First-principles data

Compound & Symmetry & Case & expt. & Functional & Remark & Result \\
\hline
BaIrRhP2 (100) & I-4m2, #119 & film thickness 5.9 Å & - & MACE-MPA-0 (machine-learned potential) & doubtful: the cells may differ in a second way, such as a distortion that only some of them made, so their differences needn't come from the stated change & surface formation energy 0.97 J/m2 \\
Y6Bi5Te & C2/m & (010) surface, 13.2 Å film & - & HISS & - & work function Φ 3.66 eV \\
Au2Al & Pnma, #62 & - & Au2Al (phase not stated): formation enthalpy -25 kcal/mol, or -0.361 eV/atom (298 K) & r2SCAN & doubtful: it includes the strain energy of another functional's geometry & E_form -0.32 eV/atom \\
Mn6ZnGeN2 & P4/mmm, #123 & - & - & PBEsol+DMFT & - & largest screened d-shell local moment in the paramagnetic phase 3.168 μB; largest equal-time local magnetic moment of any d shell 3.413 μB \\
K2AuAgO4 & Amm2 & - & - & r2SCAN & - & electron effective mass m* 1.12 m₀ \\
H3OBr & - & neutral H vacancy defect in a sheet, 35-atom host supercell, chemical potentials taken from the elemental phases & - & LDA & doubtful: it includes the strain energy of another functional's geometry & defect formation enthalpy ΔH_f 2.70 eV \\
Mn2Ni2PdCu & I4/mmm, #139 & - & - & PBEsol & - & volume per atom 12.3 Å³ per atom \\
HfPtSe3Te & C2/m, #12 & ultrathin sheet, 1-layer & - & rev-vdW-DF2 & - & mean density of states in a window of roughly ±0.2 eV centred on E_F 0.302 states/eV per atom \\
6H-SiC & - & Cr atom occupying a Si lattice site (site 3 of 3), 1 of 24 replaced & - & mBEEF & doubtful: it includes the strain energy of another functional's geometry & ΔE_sub 2.60 eV \\
α-As2Te3 & - & - & band gap 1.0 eV (298 K) & HSE06 & - & theoretical maximum gap around the Fermi energy 0.771 eV; theoretical electronic gap between occupied and empty levels 0.771 eV \\
Sb8Te3 & C2/m & neutral Sb vacancy (site 2 of 4), 33-atom cell, Sb-rich & - & r²SCAN+D4 & doubtful: it includes the strain energy of another functional's geometry & defect formation enthalpy ΔH_f 1.62 eV \\
In2Ga2AlSb5 (100) & I-4m2, #119 & film thickness 6.7 Å & - & r2SCAN & - & VBM depth below vacuum 4.79 eV \\
SnSi4 & Cm, #8 & neutral Sn antisite on the Si site (site 4 of 5), supercell of 30 atoms & - & r2SCAN & - & theoretical maximum gap around the Fermi energy 0.296 eV; theoretical electronic gap between occupied and empty levels 0.296 eV \\
V4In2CN & P-3m1, #164 & P atom occupying a N lattice site, 1 of 4 replaced & - & r2SCAN & - & a-axis length 3.075 Å; c 13.34 Å; average bond length at the dopant site (6 nearest neighbors) 2.228 Å; volumetric strain based on volume per atom 4.039 % \\
W2B3 & Imm2, #44 & - & - & PBEsol & - & lowest zone-centre optic mode frequency (negative when imaginary) 145.4 1/cm \\
Na2MgZrSe4 & P2/m, #10 & neutral Mg self-interstitial, supercell of 32 atoms & - & PBEsol & - & theoretical maximum gap around the Fermi energy 0.867 eV; theoretical electronic gap between occupied and empty levels 0.000 eV \\
SnGeTe2 & Fdd2 & (100) surface, 15.1 Å film & - & HISS+SOC & - & theoretical smallest direct gap 0.620 eV \\
CaHSBr & P63mc & (11-20) surface, 4.3 Å film & - & PET-OMAD-S (machine-learned potential) & - & surface formation energy 0.26 J/m2 \\
ZnOsF6 & R-3, #148 & Ta atom occupying an Os lattice site, 1 of 4 replaced & - & r2SCAN & - & a-axis length 5.040 Å; c 13.95 Å; average bond length at the dopant site (6 nearest neighbors) 1.904 Å; volumetric strain based on volume per atom 1.663 % \\
Y4ZnN3 & P63/mmc, #194 & neutral Y vacancy defect (6-fold site), 48-atom host supercell, chemical potentials taken from the elemental phases & - & r²SCAN+D3(BJ) & doubtful: it includes the strain energy of another functional's geometry & defect formation enthalpy ΔH_f 4.78 eV \\
HfZr2NbS8 & C2/m, #12 & ultrathin sheet, 2L & - & LDA & - & cleaving energy 0.30 J/m2 \\
Sr2UAg2S5 & C2/m, #12 & - & - & HSE06 & - & theoretical energy band gap 1.72 eV \\
BaOs4Sb12 skutterudite & - & neutral Os vacancy defect, supercell of 34 atoms & - & r2SCAN & - & average outward displacement of the defect's nearest neighbors 0.039 Å; maximum host-atom displacement 0.085 Å \\
BaRuRhP2 (100) & I-4m2, #119 & film thickness 4.0 Å & - & HSE06 & - & work function Φ 4.28 eV \\